Calculated properties

compound	system	theory	remark	result
bond-breaking attack by aqueous HF, with H₃O⁺ present, on the Ti–O bond of the Ti-silicate model cluster Ti(OSiH₃)₂(OH)–OSiH₃	3 further explicit waters, etchant at 1 mol/L, its parts already together, a path on which the metal first binds the new group	B3LYP-D4/C-PCM	this method missed its lab check; the metal has fewer neighbors than in many solids, so may react far more easily than its film; the metal may hold too few waters; ωB97M-V's barriers on metals are below measured ones; forms with a further bridge, which can be much lower, were left out	free energy rise between the two structures that determine the ωB97M-V barrier (25 °C) 21.0 kJ/mol
Hf(NH)Cl₂* → HfCl₂* + NH* on Hf/N-terminated HfN(100)	-	harmonic transition-state theory on RPBE//rev-vdW-DF2	-	log10(kf/s⁻¹) at 200 °C -8.1; log10(kf/s⁻¹) at 300 °C -4.3; log10(kf/s⁻¹) at 400 °C -1.7; lg(k_rev/s⁻¹) at 300 °C, site-normalised, unit coverages 5.9
beta-Ga₂O₃	gallium-site magnesium adjacent to oxygen-site carbon (MgGa–CO), charge 0, spin 1/2, on the O site with 3 Ga at a mean 1.91 Å and the Ga site with 6 O at a mean 2.00 Å, about C1 symmetry, nucleus: O with 1 C at 1.42 Å and 2 Ga at 1.91 to 2.17 Å, 1.42 Å from the atom with the most spin	r²SCAN on HSE06 geometries	-	¹⁷O quadrupolar coupling constant CQ -7.52 MHz; spin density integrated over the atom's Voronoi cell 0.126 electrons
clean TiN(100) surface	O atom (in C11H10Co2O5; bonded to C, and to Ti of the surface; O-C 1.21 Å, O-surface Ti 2.08 Å) of the adsorbed product of the step CCTBA → CO* + C11H10Co2O5* (CCTBA dissociates at its Co-C bond), coverage 0.86 per nm²	r²SCAN on r²SCAN+rVV10 geometries	the product may have lower forms	Bader effective charge of oxygen in the ground state -1.26 e; Bader charge on core-ionised O, counting the hole's positive charge -0.79 e; number of electrons gained by the adsorbate on core-hole formation from Bader analysis, which overestimates the charge transfer 0.61